Calculations on a H interstitial defect next to a H interstitial defect in rutile titania (P4$_2$/mnm) (charge +1, spin 1/2, about C1 symmetry, nucleus: Ti with 6 O at 1.99 to 2.04 Å, with the most spin) with DD-PBE0 on HSE06 geometries (remark: not checked against measurements; this charge is never the stable one) yield a C$_Q$(⁴⁷Ti) of 22.7 MHz.